* NpPd2Si2 in I4/mmm: rMS-RPBEl maximum site-projected spin moment 3.628 μ_B
* Ti4Pt7Ge6 in Im-3m, 2.5 GPa: HSE06 maximum site-projected spin moment 1.364 μ_B
* Rb2CuCrCl6 in P-3m1, spins up-up-down: LDA maximum site-projected spin moment 2.535 μ_B, E − E(FM start) -2.762 meV per Cr atom
* Mn4SnSb3 in P-6m2, spins 120° spiral: PBEsol maximum site-projected spin moment 2.612 μ_B